Computed values

YPd2Ge (111) (space group Pnma) by DFT-r2SCAN -> E_surf 1.4 J/m²
CsMgF3 (space group Pm-3m), (210) surface by DFT-r2SCAN -> E_surf 0.4 J/m²